First-principles data

Crystal, Space group, Theory, Enthalpy of formation [eV atom⁻¹], measured
tin(IV) oxide, I4/m, DFT (r2SCAN), -1.76, SnO2 (P42/mnm): formation enthalpy -577.6 kJ/mol (298 K)
Zr₂SnS₆, P3̄m1, r²SCAN+rVV10, -1.37, -
Ti₄ON₄, Cmcm, DFT (r2SCAN), -2.03, -
TbMn2Al2C, P4/mmm, DFT (r2SCAN), -0.29, -
Cu2VO3, P-1, r²SCAN+U, -1.46, -
GdNbSiN₄, C2/c, DFT (r2SCAN), -1.35, -
ordered Mg₀.₅Zn₀.₅Sb, P4₂/mmc, r²SCAN+rVV10, -0.04, -
Li₅Fe₃Co₂RuAs₆, Pmm2, DFT (r2SCAN), -0.43, -